crystal	space group	theory	net magnetic moment [μB/atom]
Be3N4Te	I-42m	DFT-r2SCAN	0.00
Hf₄Ni₂O	Fd3̄m, #227	DFT-r2SCAN	0.00
SnGeS₄	Pban, #50	r2SCAN+rVV10	0.00
CuTe	R3̄m, #166	r2SCAN+D4	0.00
Ac₄Be₃O₉	R3, #146	DFT-r2SCAN	0.00
Ti₂AuC	P6₃/mmc, #194	DFT-r2SCAN	0.00
RbNaNi₂Rh₂AlSi₃	P4mm, #99	r2SCAN+rVV10	0.00
LiMgInTe3	C2221	HSE06+D3	0.00
In5Ga3N8	P-4	DFT-r2SCAN	0.00
AlTiCS₂	Cmcm, #63	DFT-PBEsol	0.00
Na2LiCN2	P4/nmm	r2SCAN+rVV10	0.00
KMo₄C₁₄S₈	P3, #143	DFT-r2SCAN	0.00